First-principles data

compound  space group  system  theory  surface energy [J/m²]
GaYSe2  #166  (11-20) surface, 10.1 Å thick film  PET-OMat-S (machine-learned potential)  0.59
NiMn3  #139  (100) surface, 7.0 Å thick film  MEAM (force field)  1.72